DFT results

formula, symmetry, case, method, magnetic moment [Bohr magnetons per atom]
CoNiCu(110) surface, I4mm, 3.5-Å-thick slab, GGA-PBEsol, 0.84